crystal  symmetry  method  mean atomic volume [Å³ per atom]
RhPt$_{5}$Ag$_{4}$  P4/mmm  DFT (PBEsol)  15.4